According to GFN1-xTB (tight binding), WMoS₄ (space group P-6m2) ((0001) plane strained biaxially by -1.5%) (remark: doubtful: it relaxed to a cell whose proportions differ from the given one's by over 8%) has a mean electron effective mass of 0.96 m_e.
According to GLLB-SC, boron nitride (space group P-6m2) has a mean electron effective mass of 0.82 m_e.